At the RPBE level, the N-doped Σ5 (001) twist grain boundary of fcc Ir (1.35 solute atoms per nm²) (remark: the same calculation in r2SCAN missed its lab check) shows a segregation energy from its most stable site in bulk Ir (negative if bound) (most stable site) of -1.48 eV.